Calculated properties

Within WC, Ti substituting for V (site 2 of 2) in Sc3VO6 (space group R-3) (1 in 4) is found to have a calculated largest spacing between adjacent energy levels near the Fermi level of 2.908 eV and a calculated gap between the highest occupied and lowest unoccupied levels of 0.000 eV. Within r2SCAN+SOC, the (110) surface plane of Ti<sub>2</sub>HfC<sub>2</sub>N (space group #107) (6.6 Å thin film) is found to have a D(E) averaged from about 0.2 eV below to about 0.2 eV above E<sub>F</sub> of 0.263 states/eV per atom. Within LDA+U, the (010) surface plane of InZnAgTe<sub>3</sub> (space group #8) (8.9 Å thin film) (remark: doubtful: it includes the strain energy of another functional's geometry) is found to have a specific surface energy of 0.37 J m-2. Within HSE06, a (100) thin film of BiPdCa (slab thickness of about 11 Å, indexed in the ordered cell, Bi atoms nearest the surface replaced with In) is found to have a D(E) averaged from about 0.2 eV below to about 0.2 eV above E<sub>F</sub> of 0.350 states/eV per atom. Within r2SCAN, Pt4PdAu (space group P4/mmm) is found to have a lattice parameter a of 2.800 Å and a c lattice constant of 11.94 Å. Within HSE06, a (001) thin film of CuBa<sub>2</sub>P<sub>2</sub>O<sub>8</sub> (about 13 Å thick, with selenium in place of the outermost oxygen) is found to have a largest atomic spin magnetic moment of 0.728 μ_B. Within SevenNet-l3i5 (machine-learned potential), the point defect Al<sub>As</sub> in CuPd<sub>5</sub>As (space group #123) (1 out of 4) is found to have a ΔE<sub>sub</sub> of -0.51 eV. The (10-10) surface plane of Ni<sub>2</sub>W (space group #191) (10.5 Å thin film) was studied in PBEsol, where its D(E) averaged from about 0.2 eV below to about 0.2 eV above E<sub>F</sub> equals 0.935 states/eV per atom. BiInNi2O6 (space group R3) was studied in HISS (remark: doubtful: the cells may be in different spin or electronic states, so their differences needn't come from the stated change), where its D(E) averaged from about 0.4 eV below to about 0.4 eV above E<sub>F</sub> equals 0.251 states/eV per atom. Within r2SCAN, the point defect Cd<sub>Au</sub> in AuPd<sub>3</sub>Ca<sub>2</sub>Si<sub>4</sub> (space group #115) (1 out of 4) is found to have a D(E) averaged from about 0.4 eV below to about 0.4 eV above E<sub>F</sub> of 0.428 states/eV per atom. The (100) surface plane of Zn<sub>2</sub>CdTe<sub>3</sub> (space group #36) (6.6 Å thin film) was studied in r2SCAN, where its ionization energy equals 5.82 eV. Within HSE06+D3(BJ), the point defect V<sub>Se</sub><sup>0</sup> (site 4 of 8) in WTa<sub>3</sub>Se<sub>8</sub> (space group #8) (36-site supercell, all Δμ = 0 relative to the elemental phases) (remark: doubtful: it includes the strain energy of another functional's geometry) is found to have a defect formation energy of 2.89 eV. AlCu<sub>2</sub>Ag<sub>2</sub> (space group #156) was studied in r2SCAN, where its lattice parameter a equals 2.799 Å and its c lattice constant equals 21.61 Å. SnNb<sub>4</sub>Se<sub>8</sub> (space group #216) was studied in r2SCAN+SOC (remark: doubtful: it includes the strain energy of another functional's geometry), where its formation energy from the elements equals -0.88 eV atom⁻¹. Within LDA+U, In substituting for V in ScVO4 (space group C2/c) (1 in 4) is found to have a M<sub>tot</sub> per cell of 1.999 μ_B and a largest atomic spin magnetic moment of 0.495 μ_B. The (100) surface plane of PdY<sub>2</sub>Ge<sub>2</sub> (space group #127) (13.5 Å thin film) was studied in HSE06, where its calculated band gap equals 0.00 eV.